First-principles data

1. Rh(CH<sub>3</sub>)(PF<sub>3</sub>)<sub>2</sub>(a) → Rh(PF<sub>3</sub>)<sub>2</sub>(a) + CH<sub>3</sub>(a) on the rhodium (100) surface: rev-vdW-DF2 (remark: the barrier may be far too high, as the path may not begin at the reactant's lowest pose) Rh-C distance in the transition state (breaking bond) 2.59 Å, magnitude of the transition state's imaginary frequency (rigid slab) 50 cm-1, net Bader charge on the adsorbate in the transition state -0.23 e, zero-point correction to the forward barrier -0.04 eV